First-principles data

Sr2CrO5 in C2/m, holes
functional: r2SCAN + SOC
remark: The undoped crystal's own electrons and holes change the coefficient by 10 μV/K or more up to 10¹⁹ per cm³ at 900 K, and the second set's often at heavier doping and lower temperature too. Those values hang on the gap, and on giving electrons and holes the same relaxation time. r2SCAN usually makes a gap too narrow. HSE06 gives these bands a gap of 2.13 eV
thermoelectric power at 600 K and a carrier density of 1e+18 cm⁻³: 748 μV K⁻¹
thermoelectric power at 600 K and a carrier density of 1e+19 cm⁻³: 550 μV K⁻¹
thermoelectric power at 600 K and a carrier density of 1e+20 cm⁻³: 352 μV K⁻¹
thermoelectric power at 600 K and a carrier density of 1e+21 cm⁻³: 148 μV K⁻¹

Ca2PN3 in Cmce, no. 64, n-type carriers
functional: HSE06 + SOC
thermoelectric power at 600 K and a carrier density of 1e+18 cm⁻³: -570 μV K⁻¹
thermoelectric power at 600 K and a carrier density of 1e+19 cm⁻³: -375 μV K⁻¹
thermoelectric power at 600 K and a carrier density of 1e+20 cm⁻³: -205 μV K⁻¹
thermoelectric power at 600 K and a carrier density of 1e+21 cm⁻³: -97 μV K⁻¹

trigonal SrGe2, n-type carriers
functional: HSE06 + SOC
thermoelectric power at 600 K and a carrier density of 1e+18 cm⁻³: -33 μV K⁻¹
thermoelectric power at 600 K and a carrier density of 1e+19 cm⁻³: -34 μV K⁻¹
thermoelectric power at 600 K and a carrier density of 1e+20 cm⁻³: -40 μV K⁻¹
thermoelectric power at 600 K and a carrier density of 1e+21 cm⁻³: -50 μV K⁻¹

CdBeTe2 in I-42d, electrons
functional: HSE06 + SOC
thermoelectric power at 600 K and a carrier density of 1e+18 cm⁻³: -587 μV K⁻¹
thermoelectric power at 600 K and a carrier density of 1e+19 cm⁻³: -392 μV K⁻¹
thermoelectric power at 600 K and a carrier density of 1e+20 cm⁻³: -217 μV K⁻¹
thermoelectric power at 600 K and a carrier density of 1e+21 cm⁻³: -93 μV K⁻¹

CuSbAs2 in I-42d, no. 122, hole carriers
functional: r2SCAN + SOC
remark: The undoped crystal's own electrons and holes change the coefficient by 10 μV/K or more up to 10²⁰ per cm³ at 300 K, up to 10²⁰ at 600 K and up to 10²¹ at 900 K, and the second set's often at heavier doping and lower temperature too. Those values hang on the overlap, and on giving electrons and holes the same relaxation time. r2SCAN can close a real gap. HSE06 gives these bands no gap
thermoelectric power at 600 K and a carrier density of 1e+18 cm⁻³: 0 μV K⁻¹
thermoelectric power at 600 K and a carrier density of 1e+19 cm⁻³: 2 μV K⁻¹
thermoelectric power at 600 K and a carrier density of 1e+20 cm⁻³: 18 μV K⁻¹
thermoelectric power at 600 K and a carrier density of 1e+21 cm⁻³: 53 μV K⁻¹

MgAl2Te4 (magnesium aluminum telluride) in I-4, no. 82, n-type carriers
functional: HSE06 + SOC
thermoelectric power at 600 K and a carrier density of 1e+18 cm⁻³: -628 μV K⁻¹
thermoelectric power at 600 K and a carrier density of 1e+19 cm⁻³: -430 μV K⁻¹
thermoelectric power at 600 K and a carrier density of 1e+20 cm⁻³: -243 μV K⁻¹
thermoelectric power at 600 K and a carrier density of 1e+21 cm⁻³: -102 μV K⁻¹

lanarkite (Pb2O5S), hole carriers
functional: HSE06 + SOC
thermoelectric power at 600 K and a carrier density of 1e+18 cm⁻³: 744 μV K⁻¹
thermoelectric power at 600 K and a carrier density of 1e+19 cm⁻³: 545 μV K⁻¹
thermoelectric power at 600 K and a carrier density of 1e+20 cm⁻³: 348 μV K⁻¹
thermoelectric power at 600 K and a carrier density of 1e+21 cm⁻³: 160 μV K⁻¹

Ca2WO5 (calcium tungsten oxide) in C2, no. 5, n-type carriers
functional: r2SCAN + SOC
thermoelectric power at 600 K and a carrier density of 1e+18 cm⁻³: -745 μV K⁻¹
thermoelectric power at 600 K and a carrier density of 1e+19 cm⁻³: -546 μV K⁻¹
thermoelectric power at 600 K and a carrier density of 1e+20 cm⁻³: -349 μV K⁻¹
thermoelectric power at 600 K and a carrier density of 1e+21 cm⁻³: -160 μV K⁻¹

Zn4P6N12S in I-43m, no. 217, n-type carriers
functional: r2SCAN + SOC
thermoelectric power at 600 K and a carrier density of 1e+18 cm⁻³: -566 μV K⁻¹
thermoelectric power at 600 K and a carrier density of 1e+19 cm⁻³: -370 μV K⁻¹
thermoelectric power at 600 K and a carrier density of 1e+20 cm⁻³: -188 μV K⁻¹
thermoelectric power at 600 K and a carrier density of 1e+21 cm⁻³: -96 μV K⁻¹

RhBiTeO6 in P-31c, no. 163, n-type carriers
functional: r2SCAN + SOC
remark: The undoped crystal's own electrons and holes change the coefficient by 10 μV/K or more up to 10¹⁸ per cm³ at 900 K, and the second set's often at heavier doping and lower temperature too. Those values hang on the gap, and on giving electrons and holes the same relaxation time. r2SCAN usually makes a gap too narrow. HSE06 gives these bands a gap of 2.36 eV
thermoelectric power at 600 K and a carrier density of 1e+18 cm⁻³: -674 μV K⁻¹
thermoelectric power at 600 K and a carrier density of 1e+19 cm⁻³: -476 μV K⁻¹
thermoelectric power at 600 K and a carrier density of 1e+20 cm⁻³: -282 μV K⁻¹
thermoelectric power at 600 K and a carrier density of 1e+21 cm⁻³: -107 μV K⁻¹

defect-spinel Al2S3, hole carriers
functional: r2SCAN + SOC
thermoelectric power at 600 K and a carrier density of 1e+18 cm⁻³: 682 μV K⁻¹
thermoelectric power at 600 K and a carrier density of 1e+19 cm⁻³: 483 μV K⁻¹
thermoelectric power at 600 K and a carrier density of 1e+20 cm⁻³: 284 μV K⁻¹
thermoelectric power at 600 K and a carrier density of 1e+21 cm⁻³: 75 μV K⁻¹

CdI2-type MgI2, n-type carriers
functional: r2SCAN + SOC
thermoelectric power at 600 K and a carrier density of 1e+18 cm⁻³: -668 μV K⁻¹
thermoelectric power at 600 K and a carrier density of 1e+19 cm⁻³: -470 μV K⁻¹
thermoelectric power at 600 K and a carrier density of 1e+20 cm⁻³: -274 μV K⁻¹
thermoelectric power at 600 K and a carrier density of 1e+21 cm⁻³: -97 μV K⁻¹

ZnNa2GeO4 in Pc, no. 7, hole carriers
functional: r2SCAN + SOC
remark: The holes are so heavy that they may hop rather than move in bands, which the calculation assumes
thermoelectric power at 600 K and a carrier density of 1e+18 cm⁻³: 844 μV K⁻¹
thermoelectric power at 600 K and a carrier density of 1e+19 cm⁻³: 645 μV K⁻¹
thermoelectric power at 600 K and a carrier density of 1e+20 cm⁻³: 447 μV K⁻¹
thermoelectric power at 600 K and a carrier density of 1e+21 cm⁻³: 251 μV K⁻¹

Y3PO3 in C2/m, no. 12, n-type carriers
functional: r2SCAN + SOC
thermoelectric power at 600 K and a carrier density of 1e+18 cm⁻³: -748 μV K⁻¹
thermoelectric power at 600 K and a carrier density of 1e+19 cm⁻³: -550 μV K⁻¹
thermoelectric power at 600 K and a carrier density of 1e+20 cm⁻³: -353 μV K⁻¹
thermoelectric power at 600 K and a carrier density of 1e+21 cm⁻³: -167 μV K⁻¹

intermetallic CrGa4 in Im-3m, no. 229, n-type carriers
functional: HSE06 + SOC
thermoelectric power at 600 K and a carrier density of 1e+18 cm⁻³: 28 μV K⁻¹
thermoelectric power at 600 K and a carrier density of 1e+19 cm⁻³: 26 μV K⁻¹
thermoelectric power at 600 K and a carrier density of 1e+20 cm⁻³: 8 μV K⁻¹
thermoelectric power at 600 K and a carrier density of 1e+21 cm⁻³: -34 μV K⁻¹

wurtzite BeS, n-type carriers
functional: HSE06 + SOC
thermoelectric power at 600 K and a carrier density of 1e+18 cm⁻³: -536 μV K⁻¹
thermoelectric power at 600 K and a carrier density of 1e+19 cm⁻³: -340 μV K⁻¹
thermoelectric power at 600 K and a carrier density of 1e+20 cm⁻³: -162 μV K⁻¹
thermoelectric power at 600 K and a carrier density of 1e+21 cm⁻³: -111 μV K⁻¹